Calculated properties

amorphous form of Ga2O3, Ga atom (bonded to 4 O; 3.89 Å from the defect) at an O vacancy holding one H (charge +1; as H on metal; the missing O was bonded to 3 Ga; nearest metals Ga at 1.9 Å, Ga at 2.2 Å, Ga at 2.6 Å, Ga at 2.7 Å and Ga at 2.9 Å)
functional: r2SCAN
remark: such values missed their lab check; a learned potential made the glass
quadrupole coupling C_Q of ⁷¹Ga: 21.0 MHz
field-gradient asymmetry η: 0.44

amorphous phase of In-Ga-Zn-O with 2:3:1 cation stoichiometry, Ga atom (bonded to 4 O; 3.51 Å from the defect) at interstitial H (charge +1; as a hydroxyl; nearest metals In at 2.5 Å, In at 2.6 Å, In at 2.8 Å, In at 2.9 Å and Ga at 3.1 Å)
functional: LAK on r²SCAN geometries
remark: such values missed their lab check; a learned potential made the glass
quadrupole coupling C_Q of ⁷¹Ga: 11.7 MHz

amorphous phase of In-Ga-Zn-O with 1:4:1 cation stoichiometry, Ga atom (bonded to 4 O at 1.82 to 1.86 Å) (the 3rd highest in coupling of 3 such), defect-free quenched configuration #5
functional: r²SCAN with semicore states
remark: such values missed their lab check; a learned potential made the glass
quadrupole coupling C_Q of ⁷¹Ga: 12.7 MHz

amorphous In-Ga-Zn oxide (In:Ga:Zn = 1:2:1), Ga atom (bonded to 4 O and 1 H; to 4 O without the defect; 1.77 Å from the defect) at interstitial H (charge -1; as H on metal; nearest metals Ga at 1.6 Å, Ga at 1.8 Å, Ga at 2.8 Å, In at 3.0 Å and Ga at 3.2 Å)
functional: LAK on r²SCAN geometries
remark: such values missed their lab check; a learned potential made the glass; usually not the lowest form at this charge
quadrupole coupling C_Q of ⁷¹Ga: -17.8 MHz

In-Ga-O in the amorphous phase (In:Ga at. ratio 1:2), Ga atom (bonded to 5 O at 1.84 to 2.18 Å), defect-free quenched configuration #4
functional: r²SCAN with semicore states
remark: such values missed their lab check; a learned potential made the glass
quadrupole coupling C_Q of ⁷¹Ga: -19.3 MHz

amorphous phase of In-Ga-Zn-O with 4:1:1 cation stoichiometry, Ga atom (bonded to 4 O; 3.94 Å from the defect) at an O vacancy (charge +2; the missing O was bonded to 3 In; nearest metals In at 2.3 Å, In at 2.4 Å, In at 2.8 Å, In at 3.6 Å and In at 3.6 Å)
functional: r2SCAN
remark: such values missed their lab check; a learned potential made the glass; includes a lasting rearrangement of the glass
quadrupole coupling C_Q of ⁷¹Ga: 16.7 MHz
field-gradient asymmetry η: 0.67

amorphous phase of In-Ga-Zn-O with 3:1:1 cation stoichiometry, Ga atom (bonded to 4 O; 2.88 Å from the defect) at an O vacancy (charge 0; the missing O was bonded to 3 In and 1 Zn; nearest metals In at 1.8 Å, In at 2.1 Å, Zn at 2.4 Å, In at 2.4 Å and Ga at 2.9 Å)
functional: r2SCAN
remark: such values missed their lab check; a learned potential made the glass
quadrupole coupling C_Q of ⁷¹Ga: -13.2 MHz
field-gradient asymmetry η: 0.34

amorphous In-Ga-Zn oxide (In:Ga:Zn = 3:2:1), Ga atom (bonded to 4 O; 2.37 Å from the defect) at interstitial H (charge -1; as H on metal; nearest metals In at 1.8 Å, Ga at 2.4 Å, Ga at 2.9 Å, In at 2.9 Å and Zn at 3.0 Å)
functional: LAK on r²SCAN geometries
remark: such values missed their lab check; a learned potential made the glass; usually not the lowest form at this charge
quadrupole coupling C_Q of ⁷¹Ga: -29.5 MHz

In-Ga-O in the amorphous phase (In:Ga at. ratio 1:5), Ga atom (bonded to 4 O; 3.63 Å from the defect) at an O vacancy (charge 0; the missing O was bonded to 1 In and 2 Ga; nearest metals Ga at 1.3 Å, Ga at 1.8 Å, In at 2.4 Å, Ga at 3.3 Å and Ga at 3.6 Å)
functional: HSE06 on r²SCAN geometries
remark: such values missed their lab check; a learned potential made the glass
quadrupole coupling C_Q of ⁷¹Ga: 11.3 MHz

amorphous InGaZnO4 (cooled at 3 K/ps), Ga atom (bonded to 4 O; 2.26 Å from the defect) at an O vacancy holding two H (charge +2; as one H on metal and a hydroxyl; the missing O was bonded to 2 In and 2 Zn; nearest metals In at 2.1 Å, In at 2.1 Å, Zn at 2.2 Å, Zn at 2.5 Å and Ga at 3.4 Å)
functional: HSE06 on r²SCAN geometries
remark: such values missed their lab check; a learned potential made the glass
quadrupole coupling C_Q of ⁷¹Ga: 22.3 MHz

Ga-Zn-O in the amorphous phase (Ga:Zn at. ratio 1:2), Ga atom (bonded to 4 O at 1.85 to 1.88 Å), defect-free quenched configuration #7
functional: LAK on r²SCAN geometries
remark: such values missed their lab check; a learned potential made the glass
quadrupole coupling C_Q of ⁷¹Ga: 11.2 MHz

Ga-Zn-O in the amorphous phase (Ga:Zn at. ratio 1:1), Ga atom (bonded to 4 O; to 5 O without the defect; 2.10 Å from the defect) at an O vacancy (charge +2; the missing O was bonded to 1 Ga and 3 Zn; nearest metals Ga at 2.1 Å, Zn at 2.7 Å, Zn at 2.8 Å, Zn at 2.9 Å and Ga at 3.2 Å)
functional: r2SCAN
remark: such values missed their lab check; a learned potential made the glass; includes a lasting rearrangement of the glass
quadrupole coupling C_Q of ⁷¹Ga: 22.4 MHz
field-gradient asymmetry η: 0.77